DFT results

According to r²SCAN, Sc3Rh2In (space group P4/mmm) has an interband ε_2 averaged over 800–2500 nm of 36.

According to r²SCAN, Rh2NbSn (space group I4/mmm) has a total DOS at the Fermi energy calculated with SOC of 0.58 per eV per atom.